DFT results

Crystal	Symmetry	Theory	Electrons per atom (filled shells, Fe 3d)	Band centre from the Fermi level (filled shells, Fe 3d) [eV]	Electrons per atom (filled shells, Cu 3d)	Band centre from the Fermi level (filled shells, Cu 3d) [eV]	Electrons per atom (filled shells, Al 3p)	Band centre from the Fermi level (filled shells, Al 3p) [eV]
Fe2CuAl	F-43m	r2SCAN	6.8	-2.50	9.7	-3.85	2.8	-3.79